Simulation summary

When an ordered monolayer of the carboxylic acid C12H24O2 (R-COOH → RCOO* + H*, R = undecyl, H* on a surface anion) on bare rutile TiO2(110) is calculated with BEEF-vdW on rev-vdW-DF2 geometries (remark: not checked against measurements; sensitive to the slab's thickness; a small difference, which magnifies errors; at one density or more, not every molecule is bonded to the surface; at one density or more, protons moved, so the layer isn't quite the equation's product), the incremental reaction energy per added molecule (3.49 → 5.23 nm⁻², negative if exothermic) is -1.0 eV. We ran optB88-vdW//rev-vdW-DF2 on SiH₂SiH₂* → 2 SiH₂* on Si/Ti-terminated Ti₅Si₃(0001) (remark: the same calculation in rev-vdW-DF2 missed its lab check; the program warned about an electronic state) and found that its forward activation barrier from the adsorbed reactant is 0.80 eV. We ran LAK with a full core hole on r2SCAN geometries on an O atom (neighbours Ga at 1.85 Å (which has 4 O), In at 2.10 Å (4 O), In at 2.49 Å (6 O)) in amorphous 4:1:1 indium-gallium-zinc oxide (quenched sample no. 7, free of defects, convolved with a 1 eV broadening function, energies calibrated on the observed peak of ZnO) (remark: such values missed their lab check; a learned potential made the glass) and found that its O K-edge XANES onset energy at σ = 0.25 Mb is 531.47 eV, its centroid energy of the O K-edge absorption spectrum between 528 and 548 eV is 538.10 eV, its location of the 1st of 3 maxima in the O K-edge absorption cross-section is 533.2 eV, its O K-edge XAS peak position (peak 2 of 3) is 540.6 eV and its O K-edge absorption peak energy (3rd of 3 peaks) is 543.9 eV. When La diffusion by exchange with a vacancy in hexagonal Ti₂AlC (P6₃/mmc, hexagonal) (on the Al sublattice, in a pair with one Al vacancy) is calculated with PBEsol on r2SCAN geometries (remark: not checked against measurements; activation energies built on it missed their lab check), the activation energy for migration within the (001) plane is 0.66 eV and the maximum saddle-point energy of the dopant-moving jumps, with the lowest dopant–vacancy pair as zero is 0.14 eV. When a Co-for-Sn substitution (Co_{Sn}) in tetragonal Zn₂SnO₄ (P4₁22, tetragonal) is calculated with r2SCAN with HSE06 band edges (remark: such peaks were too low in GaN; this method missed its lab check on levels), the luminescence peak if a centre of charge -1 captures a hole radiatively is 1.41 eV. When diffusion of interstitial B in orthorhombic Mo₂C (Pbcn, orthorhombic) is calculated with DFT-r2SCAN (remark: not checked against measurements), the [001] migration barrier ΔE_mig without zero-point vibrational energy (ZPVE) is 2.20 eV and the migration energy E_m along [001] including zero-point energy is 2.16 eV. When H₂O₂* → OOH* + H* on Mo(110) already carrying 1.7 × 10¹⁴ C₆H₆/cm² (cell cross-section 1.75 nm^2) is calculated with optB88-vdW//rev-vdW-DF2 (remark: the same calculation in rev-vdW-DF2 missed its lab check on clean surfaces' barriers; only an estimate, as no saddle converged; a reactant or product has no intact minimum; the clean surface's cell may differ in width; the clean surface's value is doubtful), the difference in gas-referenced transition-state energy between the covered and clean surfaces (covered − clean) is 0.15 eV. We ran ωB97X-D3(BJ) on the transition state of the gas-phase protolysis Ti(N(CH3)2)4 + (CH3)2NNH2 → Ti(CH3N(CH3)NH)(N(CH3)2)3 + HN(CH3)2 (singlet reaction channel) and found that its forming H–N bond length is 1.34 Å and its H–N Mayer bond order (forming bond) is 0.39. When the nearest metal to an H on metal at an O vacancy holding one H (charge -1; with two electrons trapped on metals) in amorphous 3:1:2 indium-gallium-zinc oxide is calculated with DFT-r2SCAN (remark: such values missed their lab check; a learned potential made the glass; most sites may ionize in a larger cell; most sites are probably less stable than at charge +1), the upper end of the range of unsigned ⁷¹Ga quadrupole couplings C_Q at 4 such gallium sites is 27.1 MHz and the 1σ spread of the ⁷¹Ga NQCC (C_Q, absolute value) across 4 Ga-occupied sites is 2.9 MHz. When a Ge dangling bond backed by two Si and one Ge near the interface of SiO₂ on relaxed Si₀.₂₅Ge₀.₇₅(001) (0.9 Å into the Si0.25Ge0.75 from interface 1, total charge 0, reaction: Ge-H + H2O → Ge-OH + H2) is calculated with DFT-r2SCAN (remark: one path at one site in one model; an end point may not be fully relaxed; not checked against measurements), the TS energy vs. isolated neutral passivated site + H₂O(g) is 1.62 eV. We ran HSE06 ΔSCF on r2SCAN geometries on a Ga–Si defect pair (Ga_{Al}–Si_{Al}) in wurtzite AlN (charge -1, atom: Ga with 4 N at 2.08 to 2.62 Å, part of the defect) (remark: such values missed their lab check, which had only other elements) and found that its Ga 2p core-level binding energy shift relative to substitutional Ga on the Al site in charge state 0 is -1.47 eV. When a C atom (bonded to 3 H and Hf, and to 3 Ru of the surface) of intact adsorbed HfCp2Me2 on bare Ru(0001) slab (areal coverage of 0.99 per square nanometer) is calculated with r2SCAN ΔSCF on r2SCAN+rVV10 geometries (remark: its lab check passed, but had no case like this; partly dissociated, with a bond stretched by over 18%), the E_B(C 1s) (E_F = 0, calibrated to one experimental line) is 284.88 eV. When the Cl interstitial (Clᵢ) in orthorhombic Al₆Re (Cmcm, orthorhombic) is calculated with LAK + defect scattering theory (remark: not checked against measurements; only the initial slope, as a whole at.% may add far less; a host atom left its site as it relaxed), the direction-averaged residual resistivity per atomic percent in the dilute limit is 42.4 μΩ cm per at.%. When a neutral Zn atom on Al's site in clean AlN(11-20) (1.07 nm² cell) is calculated with rev-vdW-DF2//r2SCAN+rVV10 (remark: r2SCAN+rVV10 missed its lab check), the segregation energy from the fifth atomic layer to the surface layer, negative if favorable is -0.98 eV, the segregation energy from the fifth atomic layer to the second atomic layer (negative if favourable) is -0.11 eV, the E(layer 3) − E(layer 5), negative if segregation is favourable is -0.12 eV and the segregation energy from the fifth atomic layer to the fourth atomic layer (negative if favourable) is 0.01 eV. We ran DD-r2SCAN on a Ge–vacancy defect pair (Ge_{Al}–V_{O}) in alpha-Al₂O₃ (net magnetization 0 μB (q = +3), 1 μB (q = +2), metastable geometry for q = +3) (remark: one charge is never the lowest (negative U); the pair isn't bound at some charges) and found that its (2+/3+) CTL above the VBM is 3.32 eV and its (2+/3+) CTL below the CBM is 6.83 eV. We ran RPBE//rev-vdW-DF2 on CCHCHCHCC adsorbed on the Pt(111) surface (remark: the same calculation in rev-vdW-DF2 missed its lab check) and found that its E_f (vs. CH₄(g), H₂(g)) is 8.70 eV.